Simulation summary

Formula  Case  Functional  Remark  Log10 of the uptake rate on Mo(110) over that on Si3N4 (150 °C)  Log10 of the uptake rate on Mo(110) over that on Si3N4 (250 °C)  Log10 of the uptake rate on Mo(110) over that on Si3N4 (350 °C)
bare Mo(110) versus amorphous Si3N4 with 4.3 NH2 and 4.3 NH per nm²  initial uptake of bis(tert-butylimido)bis(dimethylamido)molybdenum with no inhibitor, precursor at 10 Pa  transition-state theory on optB88-vdW//r²SCAN+rVV10 (no better than guessing on published processes)  r2SCAN+rVV10 missed its lab check on sticking probabilities; first steps on ideal surfaces, not a film's selectivity; one patch of a glass that a learned potential made; the slab has a lower form; this approach missed its lab check on selectivity; uptake on Mo(110) may be too high  2.8  4.0  4.8